We ran DFT-r2SCAN on the (011) facet of Al₂Sr in Imma and found that its surface energy is 0.65 J/m2.

We ran RPBE on the (112̄1) facet of Sn₃Pt₂IrY₃ in P6̄2m and found that its adsorption energy of C by RPBE is 2.56 eV.